First-principles data

Q: What does PBEsol give for BaLa (space group P-3m1) (on the lattice of BaSr)?
A: The nearest-neighbor distance averaged over all atoms is 3.986 Å and the average of the 12 shortest interatomic distances from the La site is 4.119 Å.

Task: estimate the r²SCAN+SOC result for La2Au (space group Fm-3m) (remark: doubtful).
Answer: avg. Fermi velocity v$_F$ 2.797 10⁵ m/s

Q: What does PET-OMAD-S (machine-learned potential) give for CuCNTe (space group R3m, No. 160)?
A: The bulk modulus B is 42 GPa.

Q: What does LDA give for Ba$_3$CuN$_2$O (space group P4/mmm, No. 123)?
A: The bulk modulus B is 81 GPa.

Task: estimate the r²SCAN result for CdTiN$_2$ (space group R-3m, No. 166) (keeping the CdHfN$_2$ lattice).
Answer: nearest-neighbor distance averaged over all atoms 2.260 Å and average of the 6 shortest interatomic distances from the Ti site 2.177 Å

Task: estimate the LDA result for Pb$_3$SnS$_4$ (space group R-3m, No. 166).
Answer: frequency of the lowest Γ-point optical mode (negative values denote imaginary frequencies) 40.59 1/cm

Task: estimate the HSE06 result for CaAg$_3$Ga$_2$ (space group Cmmm, No. 65).
Answer: DOS within ~0.2 eV of E$_F$ 0.269 states/eV per atom

Task: estimate the PBEsol result for Li$_3$SbS$_4$ (space group P-43m, No. 215).
Answer: ΔE$_f$ -0.83 eV atom⁻¹

Task: estimate the HSE06+BSE result for CaO (space group P6$_3$/mmc, No. 194) (-0.75% (0001) biaxial strain).
Answer: E$_B$ of the lowest-lying direct exciton 0.659 eV, lowest bright exciton energy 4.688 eV and n$_{BSE}$(589 nm) 2.041
As measured, unstrained CaO (lime, Fm-3m) has a refractive index of 1.838 (at 589 nm).

Q: What does revTPSS give for YScIn6 (space group P4/mmm)?
A: The DOS within ~0.2 eV of E$_F$ is 0.544 states/eV per atom.

Q: What does optB88-vdW give for La$_2$AgSi$_3$ (space group P-6m2, No. 187)?
A: The ΔE$_f$ is -0.57 eV atom⁻¹.

Q: What does PBEsol give for Au$_5$GaSb (space group P4/mmm, No. 123) (remark: without LO-TO splitting)?
A: The highest phonon wavenumber at q = 0 (without LO–TO splitting) is 190 1/cm.

Task: estimate the MACE-MPA-0 (machine-learned potential) result for Lu$_2$Pd$_2$Ge (space group Immm, No. 71).
Answer: ΔE$_f$ -0.88 eV atom⁻¹

Task: estimate the rSCAN result for BeZnSn$_2$As$_4$ (space group I-42m, No. 121) (remark: doubtful: it includes the strain energy of another functional's geometry).
Answer: ΔE$_f$ -0.26 eV atom⁻¹

Q: What does AM05 give for Na$_2$HgGeSe$_4$ (space group I-42m, No. 121)?
A: The ΔE$_f$ is -0.66 eV atom⁻¹.

Q: What does PBEsol give for orthorhombic Y2Mn2FeCoGe4 (space group C222)?
A: The magnetization M is 0.54 Bohr magnetons per atom.